{"compound": "AuMn3La2Si4", "space_group": "P-4m2, No. 115", "system": "+1.5% biaxial strain in the (001) plane", "method": "DFT (r2SCAN)", "magnetization M [μB per atom]": 0.95}